Computed values

Task: estimate the r²SCAN, against HSE06's band edges result for Sn at the S position in ordered Cd0.5Zn0.5S (No. 115).
Answer: donor ionisation energy (EC − ED) 1.37 eV, acceptor ionization energy 2.04 eV and distance of the deepest charge transition level from the closer band edge 1.17 eV

Task: estimate the RPBE result for Sm2Cu2Tl (Cmmm) (remark: −1.50 eV on another face).
Answer: ΔE_ads(OH) at the RPBE level -1.83 eV

Q: What does DFT (r2SCAN) give for Nb4GaB(111) surface (No. 124)?
A: The workfunction is 3.66 eV.

Q: What does DFT (r2SCAN) give for CuCdGaS3 (No. 8)?
A: The optical dielectric constant calculated with r2SCAN is 7.16.

Task: estimate the r²SCAN+rVV10 result for PuPS4 (No. 2).
Answer: interlayer sliding barrier 5.69 meV Å⁻² and sliding barrier ΔE_slide (larger value if there are two inequivalent gaps) 5.69 meV Å⁻²

Q: What does DFT (r2SCAN) give for Pr6ZnN4 (No. 63)?
A: The degree of elongation of the equilibrium particle shape is 1.06, the Wulff shape flatness is 1.002, the proportion of the equilibrium particle surface occupied by the dominant facet type is 40 %, the weighted surface energy γ̄ (Wulff shape) is 0.91 J/m², the E_f of a 5 nm nanoparticle is -0.982 eV/atom and the sphericity Ψ of the equilibrium particle shape is 0.92.

Task: estimate the the study of a defect (r²SCAN+rVV10, along one configuration coordinate) result for Ge at the As position in MgZnSn2As4 (No. 82).
Answer: Huang-Rhys factor of the defect 4.9 and width of the acceptor-related luminescence band at room temperature 0.19 eV

Q: What does hybrid DFT (HSE06) give for NaAlTi3O8 (Cm)?
A: The theoretical Eg is 4.27 eV.

As measured, Li3AsO4 (Pmn21) has a density of 3.07 g/cm³ (orthorhombic, 288 K).
Q: What does DFT (r2SCAN) give for Li3AsO4 (No. 31)?
A: The density ρ is 3.18 g cm⁻³, the energy relative to competing phases is -144 meV atom⁻¹ and the cohesive energy is 4.43 eV/atom.

Task: estimate the HSE06 with spin-orbit coupling where it matters, averaged at 300 K, over all directions result for AgCuS (No. 63).
Answer: average effective mass of holes with the HSE06 hybrid functional 0.57 mₑ

Q: What does DFT (r2SCAN) give for CsAg3Cu4Al8Te16 (I-4)?
A: The magnetic moment per atom is 0.00 μB per atom.

Q: What does DFT (r2SCAN) give for Cu2CdGeTe2S2 (No. 31)?
A: The hydrogenic donor ionization energy ED is 11.3 meV, the donor Bohr radius is 51.9 Å and the static dielectric constant for point-charge screening is 12.2.

Q: What does DFT (r2SCAN) give for Fe2IrGa(210) surface (No. 216)?
A: The surface formation energy is 2.12 J/m².

Task: estimate the the study of doping limits (r²SCAN, against HSE06's band edges) result for Ca2SnO4 (No. 55).
Answer: n-type doping limit below the CBM 0.17 eV and p-type pinning level E_pin − E_VBM 1.24 eV

Task: estimate the r²SCAN, against HSE06's band edges result for interstitial As in AgInS2 (Pna21).
Answer: donor ionisation energy (EC − ED) 0.70 eV, acceptor ionization energy 1.32 eV and distance of the deepest charge transition level from the closer band edge 0.70 eV

Task: estimate the r²SCAN+rVV10 result for the (110) surface of Ag2CuGeSe4 (I-42m).
Answer: surface formation energy 0.46 J/m²

Q: What does DFT (r2SCAN) give for the (1-12) surface of Ba4Fe4O11 (P1) (remark: may be polar)?
A: The surface formation energy is 0.85 J/m².

Q: What does r²SCAN+U+rVV10 give for the (11-2) surface of Mg3FeO4 (C2/m)?
A: The surface formation energy is 1.18 J/m².

Q: What does r²SCAN+rVV10 give for Ba3Bi5 (No. 43)?
A: The enthalpy of formation is -0.90 eV/atom.

Q: What does r²SCAN+rVV10, against HSE06's band edges give for the F interstitial in AgMg2AlTe4 (No. 121)?
A: The donor ionisation energy (EC − ED) is 2.19 eV, the acceptor ionization energy is 0.48 eV and the distance of the deepest charge transition level from the closer band edge is 0.48 eV.

Task: estimate the DFT (r2SCAN) result for BaTi6O13 (No. 2).
Answer: magnetic moment per atom 0.00 μB per atom

Q: What does the study of a defect in DD-RSH-CAM (with r²SCAN's lattice and size correction) give for the Br interstitial in 4H-SiC (No. 186)?
A: The donor level below the CBM (DD-RSH-CAM) is 0.54 eV, the defect acceptor level above the VBM (DD-RSH-CAM) is 2.82 eV and the deepest defect level from the nearest band edge (DD-RSH-CAM) is 0.54 eV.

Task: estimate the an optimally tuned hybrid (PBE-based) result for Ga7AlP8 (F-43m).
Answer: tuned short-range Hartree–Fock exchange fraction 25.6 % and Wannier function spread (tuning orbital) 3.27 Å²

Q: What does r²SCAN+rVV10 give for Cs4InI5 (I4)?
A: The shear modulus μ is 4 GPa and the Young's modulus E is 11 GPa.